We ran r²SCAN on an In atom (bonded to 5 O; 3.88 Å from the defect) at an O vacancy holding one H (charge +1; as H on metal; the missing O was bonded to 3 Ga and 1 Zn; nearest metals Ga at 2.1 Å, Zn at 2.2 Å, Ga at 2.4 Å, Ga at 2.5 Å and Ga at 3.1 Å) in amorphous InGaZnO4 of low density (5.53 g/cm³) (remark: not checked against measurements; a learned potential made the glass; the structure isn't a minimum in HSE06; without the cell's charged background, about 0.2 eV higher per unit of positive charge; with the core hole its sign may differ) and found that its initial-state In 1s binding-energy shift (relative to its element's mean in the defect-free film) is -0.10 eV and its initial-state In 1s binding-energy shift (relative to the same atom without the defect) is 0.29 eV.